First-principles data

Formula, Space group, System, Theory, Remark, Defect formation energy [eV]
rhombohedral MgZn5O6, R3, "neutral vacancy on the zinc sublattice (V_{Zn}) (site 2 of 3), relative to the pure elements, supercell of 24 atoms", PBE, -, 5.43
rhombohedral Sn2CGe, R3m, "neutral vacancy on the germanium sublattice (V_{Ge}), relative to the pure elements, supercell of 28 atoms", PBE, -, -0.47
monoclinic ordered ZnGe0.5Si0.5N2, Pc, "neutral silicon-on-germanium antisite defect (Si_{Ge}), relative to the pure elements, supercell of 32 atoms", revTPSS, doubtful: it includes the strain energy of another functional's geometry, -2.44
rutile stannic oxide, P4_2/mnm, "neutral vacancy on the oxygen sublattice (V_{O}), 24-atom simulation cell, O-rich chemical potentials", MACE-MPA-0 (machine-learned potential), -, 4.35